Within r2SCAN with half a core hole, an O atom (neighbours Ga at 1.88 Å (which has 4 O), In at 2.22 Å (6 O), In at 2.28 Å (5 O), In at 2.31 Å (6 O)) in amorphous InGaZnO4 (cooled at 3 K/ps) (defect-free, quenched sample 2, 1 eV broadening, energy scale calibrated to ZnO's measured peak) (remark: not checked against measurements; a learned potential made the glass) is found to have an oxygen K-edge photoabsorption cross section at peak 1 of 2 of 1.14 Mb and an absolute height of the 2nd of 2 peaks in the oxygen K-edge absorption spectrum of 1.29 Mb.